According to r2SCAN+SOC, the (101) surface of Sr5Au4Ge (space group P4/mmm) (11.0 Å film) (remark: doubtful: it includes the strain energy of another functional's geometry) has a surface energy γ of 0.81 J m⁻².